Computed values

| Formula | Case | Theory | Remark | d_F-C [angstrom] | Vertical distance above the highest heavy atom of the adsorbate-free surface [angstrom] |
|---|---|---|---|---|---|
| Si(100)-(2×1), with one OH and one H on each dimer, and every OH on the same side of the row | F atom (in C5H2F6O2; bonded to C; one of 6 alike) of reacted hexafluoroacetylacetone (enol) (inserted into a surface Si-Si bond), coverage 0.85 per nm² | r2SCAN+rVV10 | other products may be lower | 1.34 | 2.2 |
| hydroxylated monoclinic HfO2(-111), with 2.3 terminal OH and 2.3 bridging OH per nm² | F atom (bonded to C; one of 5 alike) of intact adsorbed hexafluoroacetylacetone (enol), coverage 0.76 per nm² | r2SCAN+rVV10 | at best metastable, as a reacted form is lower; a bond of the surface opens | 1.35 | 2.8 |